First-principles data

The recoil ejection of InF from the surface of F-modified a-InGaZnO$_4$ (O → 2 F, 0.9 per nm²), initially bare (kick along the outward normal to the group InF as a whole with ligands that it shared with its neighbours, which has 3 In-O and 1 F-Ga bonds to the surface and whose In lies 1.10 Å below the highest atom, 1.16 nm² cell at 0 K, one trajectory after a recoil of 13.1 eV) was studied in r2SCAN molecular dynamics (remark: a learned potential made the glass), where its maximum pull-back force F$_{max}$(InF) equals 4.91 eV/Å, its vertical displacement of InF at maximum force equals 1.53 Å, its InF exit angle relative to the normal as it clears the surface equals 48 °, its tangential translational energy of the InF fragment as it breaks free of the surface equals 0.77 eV, its rovibrational kinetic energy of InF as it clears the surface equals 0.08 eV and its E$_{kin}$ of the slab at the instant the ejected InF clears the surface equals 2.80 eV.